glassy Zn0.52Al0.25Ge0.15In0.08Ox; r2SCAN+rVV10 (remark: a learned potential made the glass); specific heat capacity in the harmonic approximation at 500 K 0.623 J g⁻¹ K⁻¹; specific heat capacity in the harmonic approximation at 600 K 0.645 J g⁻¹ K⁻¹
glassy Si0.159C0.768N0.073:H (18 at.% H, 2.643 g/cc); r2SCAN+rVV10 (remark: a learned potential made the glass; the glass is under strong stress); specific heat capacity in the harmonic approximation at 100 K 0.142 J g⁻¹ K⁻¹; specific heat capacity in the harmonic approximation at 150 K 0.294 J g⁻¹ K⁻¹; specific heat capacity in the harmonic approximation at 200 K 0.457 J g⁻¹ K⁻¹; specific heat capacity in the harmonic approximation at 250 K 0.617 J g⁻¹ K⁻¹; specific heat capacity in the harmonic approximation at 300 K 0.769 J g⁻¹ K⁻¹; specific heat capacity in the harmonic approximation at 400 K 1.03 J g⁻¹ K⁻¹
glassy antimony-tellurium (60 at.% Sb and 40 at.% Te); r2SCAN+rVV10 (remark: a learned potential made the glass); specific heat capacity in the harmonic approximation at 100 K 0.169 J g⁻¹ K⁻¹; specific heat capacity in the harmonic approximation at 150 K 0.186 J g⁻¹ K⁻¹; specific heat capacity in the harmonic approximation at 200 K 0.192 J g⁻¹ K⁻¹; specific heat capacity in the harmonic approximation at 250 K 0.195 J g⁻¹ K⁻¹; specific heat capacity in the harmonic approximation at 300 K 0.197 J g⁻¹ K⁻¹; specific heat capacity in the harmonic approximation at 400 K 0.199 J g⁻¹ K⁻¹
glassy Al0.38La0.32Hf0.3Ox; r2SCAN+rVV10 (remark: a learned potential made the glass); specific heat capacity in the harmonic approximation at 100 K 0.153 J g⁻¹ K⁻¹; specific heat capacity in the harmonic approximation at 150 K 0.228 J g⁻¹ K⁻¹; specific heat capacity in the harmonic approximation at 200 K 0.287 J g⁻¹ K⁻¹; specific heat capacity in the harmonic approximation at 250 K 0.332 J g⁻¹ K⁻¹; specific heat capacity in the harmonic approximation at 300 K 0.366 J g⁻¹ K⁻¹; specific heat capacity in the harmonic approximation at 400 K 0.409 J g⁻¹ K⁻¹
glassy La0.59Ti0.28Al0.08Hf0.05Ox; r2SCAN+rVV10 (remark: a learned potential made the glass); specific heat capacity in the harmonic approximation at 500 K 0.452 J g⁻¹ K⁻¹; specific heat capacity in the harmonic approximation at 600 K 0.465 J g⁻¹ K⁻¹
glassy Sn0.41Al0.26In0.18Zn0.15Ox; r2SCAN+rVV10 (remark: a learned potential made the glass); specific heat capacity in the harmonic approximation at 100 K 0.173 J g⁻¹ K⁻¹; specific heat capacity in the harmonic approximation at 150 K 0.262 J g⁻¹ K⁻¹; specific heat capacity in the harmonic approximation at 200 K 0.335 J g⁻¹ K⁻¹; specific heat capacity in the harmonic approximation at 250 K 0.390 J g⁻¹ K⁻¹; specific heat capacity in the harmonic approximation at 300 K 0.431 J g⁻¹ K⁻¹; specific heat capacity in the harmonic approximation at 400 K 0.485 J g⁻¹ K⁻¹
glassy Ge–Sb–Te–Se (14 at.% Ge, 16 at.% Sb, 17 at.% Te and 53 at.% Se); r2SCAN+rVV10 (remark: a learned potential made the glass); specific heat capacity in the harmonic approximation at 500 K 0.263 J g⁻¹ K⁻¹; specific heat capacity in the harmonic approximation at 600 K 0.265 J g⁻¹ K⁻¹
glassy As–Sb–Te–Se (28 at.% As, 8 at.% Sb, 40 at.% Te and 24 at.% Se); r2SCAN+rVV10 (remark: a learned potential made the glass); specific heat capacity in the harmonic approximation at 100 K 0.192 J g⁻¹ K⁻¹; specific heat capacity in the harmonic approximation at 150 K 0.218 J g⁻¹ K⁻¹; specific heat capacity in the harmonic approximation at 200 K 0.230 J g⁻¹ K⁻¹; specific heat capacity in the harmonic approximation at 250 K 0.236 J g⁻¹ K⁻¹; specific heat capacity in the harmonic approximation at 300 K 0.239 J g⁻¹ K⁻¹; specific heat capacity in the harmonic approximation at 400 K 0.243 J g⁻¹ K⁻¹